{"compound": "Zn7S4Se3", "space_group": "R3m", "system": "R3m-ordered, unlike-pair fraction 14%", "method": "DFT-PBE", "ΔE relative to the R3m ordered structure (29% unlike pairs) [meV atom⁻¹]": -0.150}
{"compound": "In4Ga3As7 (indium gallium arsenide)", "space_group": "R3m", "system": "R3m-ordered, unlike-pair fraction 14%", "method": "SevenNet-l3i5 (machine-learned potential)", "ΔE relative to the R3m ordered structure (29% unlike pairs) [meV atom⁻¹]": 0.681}
{"compound": "In4Ga3Sb7 (indium gallium antimonide)", "space_group": "R3m", "system": "R3m-ordered, unlike-pair fraction 43%", "method": "DFT-PBEsol", "ΔE relative to the R3m ordered structure (29% unlike pairs) [meV atom⁻¹]": 0.564}
{"compound": "Ga4Al3P7", "space_group": "R3m", "system": "R3m order with 43% unlike pairs", "method": "GFN1-xTB (tight binding)", "ΔE relative to the R3m ordered structure (29% unlike pairs) [meV atom⁻¹]": -9.848}
{"compound": "Ge7S3Se4", "space_group": "R3m", "system": "R3m-ordered, unlike-pair fraction 14%", "method": "DFT-PBEsol", "ΔE relative to the R3m ordered structure (29% unlike pairs) [meV atom⁻¹]": 0.109}
{"compound": "Ga3Al4As7 (gallium aluminum arsenide)", "space_group": "R3m", "system": "R3m-ordered, unlike-pair fraction 14%", "method": "PBE+D3(BJ)", "remark": "doubtful: it includes the strain energy of another functional's geometry", "ΔE relative to the R3m ordered structure (29% unlike pairs) [meV atom⁻¹]": -0.832}
{"compound": "Mg3Zn4O7 (magnesium zinc oxide)", "space_group": "R3m", "system": "R3m-ordered, unlike-pair fraction 43%", "method": "DFT-PBEsol", "ΔE relative to the R3m ordered structure (29% unlike pairs) [meV atom⁻¹]": -3.431}